Simulation summary

Ni substituting for Ti in Ruddlesden–Popper Sr3Ti2O7 in I4/mmm (1 in 4) was studied in GAM, where its energy of substitution equals 7.90 eV.
Lu substituting for Ti in ramsdellite TiO2 in Pnma (1 in 8) was studied in r²SCAN, where its energy of substitution equals 1.85 eV.
Y substituting for Sn in Cu2ZnSnSe4 in I-42m (1 in 4) was studied in GGA-PBEsol, where its energy of substitution equals -2.45 eV.
W(Zr) in tetragonal Zr2AgSe4 in I41/amd, tetragonal (1/8 substitution) was studied in optB86b-vdW (remark: doubtful: it includes the strain energy of another functional's geometry), where its energy of substitution equals 3.29 eV.